DFT results

Task: estimate the r2SCAN+U result for Bi2FeSnO6 (space group P21/c).
Answer: rms displacement along one axis at 298 K (Bi) 0.085 Å, rms displacement along one axis at 298 K (Fe) 0.081 Å, rms displacement along one axis at 298 K (Sn) 0.064 Å and rms displacement along one axis at 298 K (O) 0.093 Å